Calculated properties

| formula | symmetry | case | theory | remark | energy of the A-step island relative to the B-step island [meV] | A-step minus B-step island energy, normalised by the perimeter length in interatomic spacings [meV] |
|---|---|---|---|---|---|---|
| titanium | P6$_{3}$/mmc | triangular Ti islands of 6 atoms on the (0001) surface, one enclosed by square-microfacet (A) steps and the other by triangular-microfacet (B) steps, both one atom high on bulk lattice sites, without reconstruction, 6×6 slab supercell | r2SCAN+rVV10 on rescaled PBEsol geometries | not checked against measurements; run without spin, though a magnetic state may lie lower; includes the corners and the periodic images | 257 | 24.7 |